Simulation summary

Q: What does r2SCAN meta-GGA give for Zr3TiS6 in C2/m?
A: The average potential for lithium uptake down to 0.05 V is 0.76 V, the capacity for lithium uptake on discharge to 0.05 V is 626 mAh/g and the volume change on Li uptake down to 0.05 V is 83 %.

Task: estimate the a search for the whole electrode reaction (r2SCAN), in part estimated by learned potentials result for Pu5Nb2O12 in C2/m.
Answer: average potential for lithium uptake down to 0.05 V 0.34 V

Q: What does r2SCAN meta-GGA give for Zr4Cr3S8 in P-3m1?
A: The average potential for lithium uptake down to 0.05 V is 0.88 V, the capacity for lithium uptake on discharge to 0.05 V is 552 mAh/g and the volume change on Li uptake down to 0.05 V is 85 %.

Q: What does r2SCAN+rVV10 give for Sc2YS4 in Cmcm?
A: The average potential for lithium uptake down to 0.05 V is 0.35 V, the capacity for lithium uptake on discharge to 0.05 V is 524 mAh/g and the volume change on Li uptake down to 0.05 V is 62 %.

Q: What does r2SCAN meta-GGA give for Cr5CsS8 in C2/m?
A: The average potential for lithium uptake down to 0.05 V is 1.26 V, the capacity for lithium uptake on discharge to 0.05 V is 660 mAh/g and the volume change on Li uptake down to 0.05 V is 105 %.

Q: What does r2SCAN+rVV10 give for MnY2S4 in Cmc21?
A: The average potential for lithium uptake down to 0.05 V is 0.91 V, the capacity for lithium uptake on discharge to 0.05 V is 327 mAh/g and the volume change on Li uptake down to 0.05 V is 32 %.

Task: estimate the r2SCAN meta-GGA result for hexagonal U3O8.
Answer: average potential for lithium uptake down to 0.05 V 0.61 V, capacity for lithium uptake on discharge to 0.05 V 509 mAh/g and volume change on Li uptake down to 0.05 V 51 %

Task: estimate the r2SCAN+rVV10 result for U2Sc7S10 in Pm.
Answer: average potential for lithium uptake down to 0.05 V 0.25 V, capacity for lithium uptake on discharge to 0.05 V 482 mAh/g and volume change on Li uptake down to 0.05 V 84 %

Q: What does r2SCAN+rVV10 give for USc3S4 in R-3m?
A: The average potential for lithium uptake down to 0.05 V is 0.21 V, the capacity for lithium uptake on discharge to 0.05 V is 428 mAh/g and the volume change on Li uptake down to 0.05 V is 87 %.

Task: estimate the r2SCAN meta-GGA result for UNb2O7 in Cmcm.
Answer: average potential for lithium uptake down to 0.05 V 0.74 V, capacity for lithium uptake on discharge to 0.05 V 700 mAh/g and volume change on Li uptake down to 0.05 V 72 %

Task: estimate the r2SCAN meta-GGA result for TiUPaO6 in P-1.
Answer: average potential for lithium uptake down to 0.05 V 0.27 V, capacity for lithium uptake on discharge to 0.05 V 510 mAh/g and volume change on Li uptake down to 0.05 V 77 %